Computed values

Task: estimate the ωB97X-D3(BJ) result for gaseous AsF4⁺ (singlet, cation of: arsenic tetrafluoride).
Answer: distance from central As to ligand F 1.633 angstrom, min ∠F-As-F 109 degrees and maximum bond angle θ(F-As-F) 110 degrees